r²SCAN with HSE06's shift run on non-crystalline hafnium lanthanum aluminum oxide (La/(Hf+La+Al) = 0.38, Al/(Hf+La+Al) = 0.12) (remark: a learned potential made the glass) finished: calculated optical band gap (Tauc) = 5.49 eV, index of refraction at 633 nm = 2.031
r²SCAN with HSE06's shift run on non-crystalline tantalum yttrium zirconium oxide (Ta0.8Y0.14Zr0.06O2.33) (remark: a learned potential made the glass) finished: calculated optical band gap (Tauc) = 4.75 eV, index of refraction at 633 nm = 2.062